{"formula": "β-Ga2O3", "sg": "C2/m", "case": "Y on Ga's site, octahedral Ga site, neutral", "xc": "PBEsol (partly with r2SCAN force constants) + T-matrix", "remark": "not checked against measurements", "lowest-lying phonon scattering resonance frequency, phase-shift derived, sharp or broad [THz]": 2.4}
{"formula": "wurtzite ZnO", "sg": "#186", "case": "nitrogen on the oxygen site, charge state +1, 2 unpaired electrons", "xc": "HSE06 (partly with r2SCAN force constants) + T-matrix", "remark": "not checked against measurements; the defect's scattering is probably a little low; a charged defect's resonance can depend on the cell's size; leaves out scattering by the defect's spin or reorientation; from a small supercell, whose images affect the defect strongly", "lowest-lying phonon scattering resonance frequency, phase-shift derived, sharp or broad [THz]": 1.9}
{"formula": "diamond-cubic Ge", "sg": "Fd-3m", "case": "interstitial Si, charge +2", "xc": "r2SCAN + T-matrix", "remark": "not checked against measurements", "lowest-lying phonon scattering resonance frequency, phase-shift derived, sharp or broad [THz]": 3.7}
{"formula": "diamond cubic Si", "case": "substitutional zinc impurity, neutral charge state, spin magnetic moment 2 μB", "xc": "r2SCAN + T-matrix", "remark": "not checked against measurements; leaves out scattering by the defect's spin or reorientation; rough, as its electronic state depends on the k-points; sensitive to a small gap between the defect's levels", "lowest-lying phonon scattering resonance frequency, phase-shift derived, sharp or broad [THz]": 2.9}
{"formula": "zinc-blende InAs", "case": "gold on the indium site, neutral charge state, spin magnetic moment 2 μB", "xc": "HSE06 (partly with r2SCAN force constants) + T-matrix", "remark": "not checked against measurements; leaves out scattering by the defect's spin or reorientation; from a small supercell, whose images affect the defect strongly", "lowest-lying phonon scattering resonance frequency, phase-shift derived, sharp or broad [THz]": 1.0}
{"formula": "monoclinic HfO2", "case": "calcium on the hafnium site, q = -2", "xc": "r2SCAN + T-matrix", "remark": "not checked against measurements; the defect's scattering is probably a little low; a charged defect's resonance can depend on the cell's size; the host's anharmonic force constants fit less well than usual", "lowest-lying phonon scattering resonance frequency, phase-shift derived, sharp or broad [THz]": 4.5}
{"formula": "zinc-blende BP", "sg": "F-43m", "case": "Cl on P's site, charge +2", "xc": "PBEsol (partly with r2SCAN force constants) + T-matrix", "remark": "not checked against measurements; from a small supercell, whose images affect the defect strongly", "lowest-lying phonon scattering resonance frequency, phase-shift derived, sharp or broad [THz]": 4.5}
{"formula": "3C-SiC", "sg": "#216", "case": "ruthenium on the silicon site, uncharged", "xc": "r2SCAN + T-matrix", "remark": "not checked against measurements", "lowest-lying phonon scattering resonance frequency, phase-shift derived, sharp or broad [THz]": 4.5}
{"formula": "rutile SnO2", "sg": "P42/mnm", "case": "Al on Sn's site, neutral, 1 unpaired electron", "xc": "PBEsol (partly with r2SCAN force constants) + T-matrix", "remark": "not checked against measurements; leaves out scattering by the defect's spin or reorientation; sensitive to a small gap between the defect's levels", "lowest-lying phonon scattering resonance frequency, phase-shift derived, sharp or broad [THz]": 2.7}
{"formula": "2H-AlN", "case": "hydrogen on the nitrogen site, q = +2", "xc": "HSE06 (partly with r2SCAN force constants) + T-matrix", "remark": "not checked against measurements; the defect's scattering is probably a little low; a charged defect's resonance can depend on the cell's size", "lowest-lying phonon scattering resonance frequency, phase-shift derived, sharp or broad [THz]": 4.2}
{"formula": "ZnInGaO4", "sg": "R3m", "case": "Gd on Ga's site, ordered model, neutral", "xc": "r2SCAN + T-matrix", "remark": "not checked against measurements; the real, disordered material conducts heat much less well", "lowest-lying phonon scattering resonance frequency, phase-shift derived, sharp or broad [THz]": 2.3}
{"formula": "cubic BN", "case": "tungsten at an interstitial site, uncharged", "xc": "r2SCAN + T-matrix", "remark": "not checked against measurements", "lowest-lying phonon scattering resonance frequency, phase-shift derived, sharp or broad [THz]": 5.0}
{"formula": "alpha-Al2O3", "case": "platinum on the aluminum site, q = -3, Pt displaced from the lattice site after relaxation", "xc": "PBEsol (partly with r2SCAN force constants) + T-matrix", "remark": "not checked against measurements; the defect's scattering is probably a little low; a charged defect's resonance can depend on the cell's size", "lowest-lying phonon scattering resonance frequency, phase-shift derived, sharp or broad [THz]": 2.5}
{"formula": "cubic BAs", "sg": "#216", "case": "copper on the boron site, q = -2", "xc": "PBEsol (partly with r2SCAN force constants) + T-matrix", "remark": "not checked against measurements", "lowest-lying phonon scattering resonance frequency, phase-shift derived, sharp or broad [THz]": 3.3}
{"formula": "zinc-blende GeSi", "sg": "#216", "case": "nitrogen at an interstitial site, ordered structure, +1 charge state", "xc": "r2SCAN + T-matrix", "remark": "not checked against measurements; rough, as its electronic state depends on the k-points; the real, disordered material conducts heat much less well", "lowest-lying phonon scattering resonance frequency, phase-shift derived, sharp or broad [THz]": 1.7}
{"formula": "zinc-blende GaP", "case": "boron at an interstitial site, q = +1", "xc": "r2SCAN + T-matrix", "remark": "not checked against measurements; the defect's scattering is probably a little low; a charged defect's resonance can depend on the cell's size", "lowest-lying phonon scattering resonance frequency, phase-shift derived, sharp or broad [THz]": 1.7}
{"formula": "MgO", "sg": "Fm-3m", "case": "C on O's site, neutral, 2 unpaired electrons", "xc": "HSE06 (partly with r2SCAN force constants) + T-matrix", "remark": "not checked against measurements; leaves out scattering by the defect's spin or reorientation; the change in the bonds probably reaches beyond the atoms calculated", "lowest-lying phonon scattering resonance frequency, phase-shift derived, sharp or broad [THz]": 14}
{"formula": "β-Si3N4", "case": "indium on the silicon site, net charge -3, off-centre In in the optimised geometry, akin to an interstitial with an adjacent vacancy", "xc": "HSE06 (partly with r2SCAN force constants) + T-matrix", "remark": "not checked against measurements; the defect's scattering is probably a little low; a charged defect's resonance can depend on the cell's size; this method makes the pure crystal's conductivity far too high", "lowest-lying phonon scattering resonance frequency, phase-shift derived, sharp or broad [THz]": 2.7}
{"formula": "bixbyite In2O3", "sg": "#206", "case": "potassium on the indium site, In position of site symmetry S6, defect charge -2", "xc": "r2SCAN + T-matrix", "remark": "not checked against measurements; the defect's scattering is probably a little low; a charged defect's resonance can depend on the cell's size; rough, as an atom is too loosely held to be harmonic", "lowest-lying phonon scattering resonance frequency, phase-shift derived, sharp or broad [THz]": 2.1}
{"formula": "C", "sg": "Fd-3m", "case": "Rh on C's site, charge +1", "xc": "HSE06 (partly with r2SCAN force constants) + T-matrix", "remark": "not checked against measurements; from a small supercell, whose images affect the defect strongly", "lowest-lying phonon scattering resonance frequency, phase-shift derived, sharp or broad [THz]": 6.1}
{"formula": "alpha-GaN", "case": "silicon on the gallium site, q = +1", "xc": "r2SCAN + T-matrix", "remark": "not checked against measurements; the defect's scattering is probably a little low; a charged defect's resonance can depend on the cell's size", "lowest-lying phonon scattering resonance frequency, phase-shift derived, sharp or broad [THz]": 7.5}
{"formula": "wurtzite InN", "case": "hydrogen at an interstitial site, q = +1", "xc": "r2SCAN + T-matrix", "remark": "not checked against measurements; the defect's scattering is probably a little low; a charged defect's resonance can depend on the cell's size; rough, as an atom is too loosely held to be harmonic", "lowest-lying phonon scattering resonance frequency, phase-shift derived, sharp or broad [THz]": 2.4}